First-principles data

Compound & Space group & System & Theory & Remark & Result \\
\hline
Ni2Ge & P63/mmc & r2SCAN structure & r2SCAN & the lattice has imaginary phonons at 295 K in one or more functionals & resistivity–mean free path product for transport along a, constant-λ approximation 7.54 ×10⁻¹⁶ Ω m²; ρ₀λ product along c (constant mean free path approximation) 11.0 ×10⁻¹⁶ Ω m²; ρλ (constant λ, from direction-averaged σ) 8.42 ×10⁻¹⁶ Ω m² \\
transition state in the aqueous cleavage of the Ta-N bond of TaO(OH)2-NHTaO(OH)2 (a cluster model of the oxidised surface of a nitride of Ta) by water & - & 3 further explicit waters, in pure water, hydrolysis; at this point: Ta-N breaks & B3LYP-D4/C-PCM & - & Ta–N(leaving group) distance 3.440 Å; imaginary frequency magnitude 80 cm-1 \\
rhombohedral La₂Ir₇ & R-3m, rhombohedral & r2SCAN lattice parameters and atomic positions & LAK & - & mean Fermi velocity v_F 2.92 ×10⁵ m/s \\
β-trisilicon tetranitride & - & tantalum interstitial (Taᵢ), charge +1, spin 1, about S6 symmetry, nucleus: Si with 4 N at 1.71 to 1.77 Å, 2.82 Å from the atom with the most spin, mean of 6 alike & HSE06 & the isotropic part lacks core polarization & isotropic ²⁹Si hyperfine parameter A_iso 0.73 MHz; A_dip(²⁹Si) (A∥ = A_iso + 2A_dip) -0.48 MHz \\
amorphous SiC:H with a hydrogen content of 42 at.% (simulation cell Si₄₀C₄₄H₆₀) & - & reaction Si-C + NH3 → Si-NH2 + H-C of one molecule with one Si-C bond, at one 1.91 Å bond picked for a low transition state and for a low product, with the attacked Si bonded to 1 H and 3 C, and the leaving C to 1 H and 3 Si at angles of 101°, 103° and 131° to the bond & transition-state theory on r²SCAN+rVV10 & not checked against measurements; the glass is a bond-switching model; no tunnelling or back reaction & log10 of the pre-exponential factor in s⁻¹ at 900 °C, including the zero-point contribution 12.6 \\
dissociative electron attachment to gas-phase WF₅Cl yielding WF₅⁻ + Cl & - & - & B2GP-PLYP-D3(BJ)//ωB97X-D3(BJ) & not checked against measurements & E_th (thermochemical, 0 K) 1.05 eV \\
gas-phase reaction Ru(cyclo[CHCHCHCHN])(EtCp) + SiH(NH2)3 → RuH(EtCp) + Si(NH2)3(cyclo[NCHCHCHCH]) & - & second reactant: a molecular model of a hydride on nitride; surface modeled: silicon nitride & PBE0-D3(BJ)//ωB97X-D3(BJ) & not checked against measurements; the saddle lies below the separated products; another of the model's groups binds in the highest saddle, which may lie too low & enthalpy barrier at 298 K with respect to the free reactants on the singlet potential energy surface 47.8 kJ/mol \\
Cl(ads) on H-precovered Ru(0001) (fcc-site H, θ_H = 1 ML) & - & adsorbate surface density 0.99 × 10¹⁸ m⁻² & r²SCAN+rVV10 & - & minimum Cl-Ru distance between adsorbate Cl and surface Ru 2.51 Å \\
free-standing (001) slab of polar orthorhombic (Pca21) Hf₀.₅Zr₀.₅O₂ with 6 cation layers & - & 3 OH⁻ attached to the positive polar surface and 3 H⁺ to the negative one per 53 Å², 1×2 in-plane supercell, polar c axis, Hf planes alternating with Zr planes & one-shot HSE06 on r²SCAN+rVV10 orbitals and geometries & not checked against measurements; includes the effect of the field from its faces' net charge & surface excess energy per unit area relative to the parent crystal and gaseous H₂O at 0 K, averaged over both sides 0.767 J m⁻²; formation energy relative to monoclinic P21/c bulk and gas-phase H₂O at 0 K 277.6 meV per cation \\
O_N at the 180° (10-10) domain wall in wurtzite AlN & - & IDB* (zigzag), biaxial (0001) strain of -2%, defect charge state +1, areal density on the wall 1/(92 Å²), wall motion with no bowing or kinks allowed & LDA on r²SCAN+rVV10 geometries & not checked against measurements; uncorrected for its images' field, which can attract the wall & barrier to the wall stepping through the defect in the more favorable direction 3.447 eV; activation energy of the single wall step that crosses the defect, taken in the harder direction 3.689 eV; overall barrier to wall passage through the defect, lower-barrier direction 3.854 eV; overall activation energy for the domain wall to cross the defect, harder direction 3.890 eV \\
Sn-doped, O-deficient polar orthorhombic Pca2_1 Hf₀.₅Zr₀.₅O₂ with Sn on 6.25% of cation sites and uncompensated vacancies on 1.56% of O sites & - & unstressed, one Hf₁₅Zr₁₅Sn₂O₆₃ special quasi-random structure, single-domain, long axis labelled 1, positive 3 along the polarization relative to the fluorite parent phase & r²SCAN+rVV10 & not checked against measurements & piezo coefficient d33 -2.1 pm/V; piezo coefficient d31 -4.0 pm/V; piezo coefficient d32 -2.7 pm/V; piezo coefficient d15 -3.7 pm/V; piezo coefficient d24 7.2 pm/V; substrate-clamped piezoelectric response d33,f along c -4.04 pm/V \\
amorphous HfO2 with 6.7 OH per nm² & - & reaction [C6H13S]* + Hf(NMe2)4 → NMe2* + [C6H13S]Hf(NMe2)3 (Hf(NMe2)4 = tetrakis(dimethylamido)hafnium) at a full inhibitor layer of hexanethiol (bound by HexSH + OH* → C6H13S* + H2O; 4.2 per nm²), 1.19 nm² cell, gas at 10 Pa & transition-state theory on r²SCAN+rVV10 & not checked against measurements; from a constrained structure, not a true saddle; one patch of a glass that a learned potential made; the constraint may raise the top; the products lie above the transition state; with estimated vibrations & log10 of the prefactor of the reaction from the adsorbed state in s⁻¹ at 250 °C 7.2; log10 of the first-order rate constant for reaction of the adsorbed species, in s⁻¹, at 250 °C -12.3 \\
breaking of the Y-O bond in a cluster model of Y₂O₃, YCl₂(H₂O)-OY(OH)₂(H₂O), on reaction with H₃PO₄ in the aqueous phase & - & 3 additional explicit H₂O, etchant at 1 mol L⁻¹, path starting with binding of the new group at the metal center & B3LYP-D4/C-PCM & this method missed its lab check; the metal has fewer neighbors than in many solids, so may react far more easily than its film; the metal may hold too few waters; ωB97M-V's barriers on metals are below measured ones; forms with a further bridge, which can be much lower, were left out & G(top) − G(bottom) at 25 °C for the two points that set the ωB97M-V barrier 42.7 kJ/mol \\
amorphous mixed oxide of indium, gallium and zinc in the atomic proportions 5:1:3 & - & O atom (bonded to 3 In and 1 Ga at 1.88 to 2.23 Å), sample 3, generated by quenching, no defect introduced & HSE06 on r²SCAN geometries & such values missed their lab check; a learned potential made the glass & oxygen-17 quadrupolar coupling C_Q -2.43 MHz \\
iridium cluster (n = 5) on a bare AlN(10-10) substrate & - & most favorable adsorption geometry found, cluster unreacted with the surface & r²SCAN+rVV10 & this method missed its lab check; a larger cell may hold a lower, longer shape & E_b = [n E_adatom/slab − E_cluster/slab − (n − 1) E_slab]/n 1.63 eV; dissociation energy for loss of one atom as an isolated adatom 2.00 eV; formation energy per atom with respect to bulk metal 2.11 eV; energy released per atom on forming the adsorbed cluster from free gas-phase atoms (positive if exothermic) 5.47 eV; E_frag (3 + 2 atoms, fragments adsorbed) 1.84 eV \\
Zr-substituted anatase TiO₂ (3 Zr on Ti sites per 8 formula units) & - & single stress-free SQS cell, P2 & DD-PBE0 on r²SCAN+rVV10 geometries & not checked against measurements & calculated VBM–CBM gap 3.86 eV \\
O-site F in amorphous In-Zn mixed oxide ([In]:[Zn] = 5:1) & - & O site originally coordinated by two Zn at 1.87 and 1.91 Å and one In at 2.03 Å & HSE06 (relaxed in HSE06) & a learned potential made the glass; not checked against measurements; one site in one model & O-vacancy filling reaction energy vs. ½F₂ (q_empty = 0, q_filled = +1, E_F at CBM, favorable below zero) -4.70 eV; O-vacancy filling reaction energy vs. ½F₂ (q_empty = +2, q_filled = +1, E_F at CBM, favorable below zero) -4.39 eV \\
boron-doped wurtzite GaN (4.17% of cation sites) & - & ε = +3% (biaxial), (0001) film, Ga₄₆B₂N₄₈ SQS supercell, collective wurtzite-to-wurtzite inversion via the layered-hexagonal geometry & r²SCAN+rVV10 & this method missed its lab check; real films switch at far lower fields & E_c,int from the path's maximum slope, forward direction 35.9 MV/cm; E_c,int from the path's maximum slope, backward direction 36.0 MV/cm \\
gaseous VO(OMe)2⁻ & - & triplet, anion of: dimethoxooxovanadium & ωB97X-D3(BJ) & - & shortest center-to-ligand V-O distance 1.626 Å; longest V(center)–O(ligand) distance 1.905 Å; smallest O–V–O bond angle 114 degrees; largest ∠O–V–O 124 degrees \\
cleavage of the B–O bond in the borosilicate glass model cluster B(OH)₂–OSi(OH)₃ by aqueous F⁻ & - & microsolvated by 3 extra waters, 1 mol/L etchant, associative route & r²SCAN-D4/SMD//B3LYP-D4 & this method missed its lab check & largest free energy barrier at 25 °C measured from the reactants or any preceding minimum 58.5 kJ/mol; common logarithm of the transition-state theory (TST) rate per bond per second in 1 molar etchant at 25 °C 2.6 \\
ZrO₂ (polar orthorhombic Pca2₁) doped with Mg on 3.12% of the cation sublattice and charge-balanced by vacancies on 1.56% of O sites & - & (001) film, 0% biaxial strain, Zr₃₁MgO₆₃ SQS cell, homogeneous polarization switching with polar and spacer layers interchanged & r²SCAN+rVV10 & not checked against measurements & polarization reversal barrier 40.7 meV per formula unit; relative energy of the reversed state (initial state = 0, dopants not redistributed) 18.7 meV per formula unit; spontaneous polarisation along c, taken as half the switched charge 49.8 μC cm⁻² \\
interstitial H in amorphous In-Ga-Zn oxide (In:Ga:Zn = 1:2:1) & - & 171-atom sample no. 4 & HSE06 + transition-state theory with r²SCAN prefactors & a learned potential made the glass; the activation energy is too high, to judge by measurements & activation energy of the defect diffusion coefficient, charge +1, 100–400 °C 1.39 eV; lg(D_0 / cm² s⁻¹), charge state +1, Arrhenius fit over 100–400 °C -1.5 \\
amorphous Ta2O5 with 4.7 OH per nm² & - & reaction O-H* + MoOCl4 → O-MoOCl3* + HCl, 1.27 nm² cell, gas at 10 Pa & transition-state theory on r²SCAN+rVV10 & this method missed its lab check on sticking probabilities; a lower path may exist; a proton moves first, over the path's highest saddle; includes a surface proton's move; one patch of a glass that a learned potential made; other bonds change too; the slab has a lower form & E_a(from adsorbed state, 250 °C) in the Arrhenius rate law 0.20 eV; log10 of the prefactor of the reaction from the adsorbed state in s⁻¹ at 250 °C 12.6; log10 of the first-order rate constant for reaction of the adsorbed species, in s⁻¹, at 250 °C 10.6 \\
a-InGaZnO₄ & - & Ga atom (with a share of the trapped electrons; neighbours O at 1.93, 1.94, 2.07 and 2.31 Å; nearest metal Ga at 2.49 Å; 4.91 Å from the defect) at an O vacancy holding one H (charge -1; as H on metal; the missing O was bonded to 2 Ga and 1 Zn; nearest metals Ga at 1.9 Å, Zn at 2.1 Å, Ga at 2.7 Å, Ga at 3.1 Å and Zn at 3.4 Å) & r²SCAN ΔSCF & not checked against measurements; a learned potential made the glass; it may ionize in a larger cell; metals trap two of the electrons, and in HSE06 such forms are almost never as stable as charge +1; without the cell's charged background, about 0.2 eV higher per unit of positive charge & Ga 2p binding energy relative to the average for gallium in the defect-free film -0.81 eV \\